DFT results

Within LDA, rock-salt AlAs (Fm-3m) is found to have a density of electronic states g(E) within roughly 0.4 eV on either side of the Fermi level of 0.354 states/eV per atom.

Within r2SCAN, the neutral Si vacancy (site 2 of 4) in monoclinic CoPt2NiSi4 (Pm) (supercell size: 32 atoms) is found to have a density of electronic states g(E) within roughly 0.4 eV on either side of the Fermi level of 0.301 states/eV per atom.

Within r2SCAN, the neutral Se vacancy (site 1 of 4) in trigonal Bi7AsSe4 (P3m1) (supercell size: 36 atoms) (remark: doubtful) is found to have a density of electronic states g(E) within roughly 0.4 eV on either side of the Fermi level of 0.322 states/eV per atom.

Within PBEsol, neutral interstitial Si in trigonal ordered Si1.5Ge0.5C (P3m1) (supercell size: 24 atoms) is found to have a density of electronic states g(E) within roughly 0.4 eV on either side of the Fermi level of 0.198 states/eV per atom.

Substitutional Ru on the Fe site (next to 8 Fe and 4 Pt) in tetragonal Fe6PtPd (P4/mmm) (x_Ru = 8.33%) was studied in PBE, where its density of electronic states g(E) within roughly 0.4 eV on either side of the Fermi level equals 1.069 states/eV per atom, its spin polarization P close to the Fermi level equals -38.07 %, its total spin magnetic moment of the cell equals 30.41 Bohr magnetons and its maximum local spin moment equals 2.782 Bohr magnetons.

A neutral C-on-N antisite defect (site 3 of 3) in triclinic Hf8C3N5 (P-1) (supercell size: 32 atoms) was studied in PBEsol, where its density of electronic states g(E) within roughly 0.4 eV on either side of the Fermi level equals 0.284 states/eV per atom.

Substitutional Cl on the C site in rhombohedral TiTaC2 (R-3m) (substitution level 1/14) was studied in r2SCAN, where its density of electronic states g(E) within roughly 0.4 eV on either side of the Fermi level equals 0.274 states/eV per atom.

trigonal GaAlNAs (P3m1) was studied in PBE+D3(BJ), where its density of electronic states g(E) within roughly 0.4 eV on either side of the Fermi level equals 0.102 states/eV per atom.

ScLiSn (F-43m) was studied in MS2, where its density of electronic states g(E) within roughly 0.4 eV on either side of the Fermi level equals 0.196 states/eV per atom.

Within PBEsol, substitutional Si on the Al site in 211 MAX phase Nb2AlC (substitution level 1/8) is found to have a density of electronic states g(E) within roughly 0.4 eV on either side of the Fermi level of 0.360 states/eV per atom.

trigonal ordered Zr0.75Ti0.25Re2 (P3m1) was studied in r2SCAN, where its density of electronic states g(E) within roughly 0.4 eV on either side of the Fermi level equals 0.908 states/eV per atom and its enthalpy of mixing ΔH_mix from the P63/mmc end members ZrRe2 and TiRe2 equals 4.078 meV per atom.

tetragonal Pt2Si was studied in PBE, where its density of electronic states g(E) within roughly 0.4 eV on either side of the Fermi level equals 0.275 states/eV per atom.

Within revTPSS, As substituting for Si in Zr3Cu4Si2 (P-62m) (25% As) is found to have a density of electronic states g(E) within roughly 0.4 eV on either side of the Fermi level of 0.419 states/eV per atom.

Within PBEsol, Sb substituting for Ge in CaSiGe (R3m) (25% Sb) is found to have a density of electronic states g(E) within roughly 0.4 eV on either side of the Fermi level of 0.338 states/eV per atom.

Within r2SCAN, a neutral Ru-on-W antisite defect in orthorhombic ordered W0.5Mo0.5Ru3 (Amm2) (biaxial ε_∥ = -4.5% on (11-20), 32 atoms/cell) is found to have a density of electronic states g(E) within roughly 0.4 eV on either side of the Fermi level of 0.813 states/eV per atom.

MgAg (R-3m) was studied in LDA, where its density of electronic states g(E) within roughly 0.4 eV on either side of the Fermi level equals 0.312 states/eV per atom.

Within PBE, monoclinic TaNb2C3 (P2/m) is found to have a density of electronic states g(E) within roughly 0.4 eV on either side of the Fermi level of 0.345 states/eV per atom.

Substitutional vanadium on the Zr site (site 5 of 6) in monoclinic Zr6Co4GeSi5 (Cm) (x_V = 8.33%) was studied in PBE, where its density of electronic states g(E) within roughly 0.4 eV on either side of the Fermi level equals 0.742 states/eV per atom.

Bi substituting for Re in MoReS2Te2 (Imm2) (1 in 4) was studied in PBE, where its density of electronic states g(E) within roughly 0.4 eV on either side of the Fermi level equals 0.458 states/eV per atom.

Within PBEsol, a neutral As-on-W antisite defect in monoclinic WMoP2As2 (Cm) (supercell size: 36 atoms) is found to have a density of electronic states g(E) within roughly 0.4 eV on either side of the Fermi level of 0.271 states/eV per atom.

Substitutional Nb on the Ta site (site 3 of 3) in rhombohedral Ta3WMo3 (R3m) ((0001)-oriented, in-plane biaxial strain of -2.25%, 1 of 12 sites doped) was studied in PBEsol, where its density of electronic states g(E) within roughly 0.4 eV on either side of the Fermi level equals 0.494 states/eV per atom.

Substitutional Cu on the Fe site in tetragonal FePdPb4 (I422) (x_Cu = 25%) was studied in PBE, where its density of electronic states g(E) within roughly 0.4 eV on either side of the Fermi level equals 0.647 states/eV per atom, its spin polarization P close to the Fermi level equals -36.24 %, its total spin magnetic moment of the cell equals 7.334 Bohr magnetons and its maximum local spin moment equals 2.549 Bohr magnetons.

Within PBEsol, Fe2Te3S (Pm) is found to have a density of electronic states g(E) within roughly 0.4 eV on either side of the Fermi level of 0.359 states/eV per atom and an enthalpy of mixing ΔH_mix from the Pnnm end members FeTe2 and FeS2 of 97.50 meV per atom.

monoclinic Ta3Se2S2 (Cm) was studied in PBE, where its density of electronic states g(E) within roughly 0.4 eV on either side of the Fermi level equals 0.458 states/eV per atom.